Simulation summary

Formula & Symmetry & System & Method & Result \\
\hline
ZrHfN$_{2}$ & #129 & -1.2% biaxial strain in the (110) plane & PET-MAD-S 1.6 (machine-learned potential) & volume per atom 11.7 Å³/atom \\
Cd$_{2}$MgSe$_{3}$ & #4 & +0.5% uniaxial strain along [010] & r2SCAN & harmonic average of the effective mass of holes over crystal directions 0.418 m₀; E$_{strained}$ − E$_{unstrained}$ 0.095 meV per atom; σ (uniaxial, tension positive) 0.219 GPa \\